First-principles data

Ta3Mo3S5NSe6, two-dimensional (2D) nanosheet, two widely spaced dopants by hybrid DFT (HSE06) (remark: doubtful: it includes the strain energy of another functional's geometry) → interaction energy of the pair (negative for attraction) -0.169 eV
LiAg3Bi4Zr2O8Se4 (C222, orthorhombic) by hybrid DFT (HSE06) (remark: doubtful: it includes the strain energy of another functional's geometry) → energy of mixing from Li2Bi2ZrO4Se2 and Ag2Bi2ZrO4Se2 in the I4/mmm structure 0.840 meV/atom
ordered Sn0.5Ge0.5Sb2Te4 (Pm, monoclinic), neutral vacancy on the antimony sublattice (site 2 of 4), 28-atom host supercell, chemical potentials taken from the elemental phases by hybrid DFT (HSE06) (remark: doubtful: it includes the strain energy of another functional's geometry) → formation energy 0.58 eV
Sc-Ni-Ag compound Sc2NiAg (P4/mmm, tetragonal), (110) facet, 9.0 Å thick layer by DFT (r2SCAN) → mean distance to the nearest neighbour 2.621 Å, distance between the film's outermost nuclei 6.939 Å, shortest distance between two atoms 2.504 Å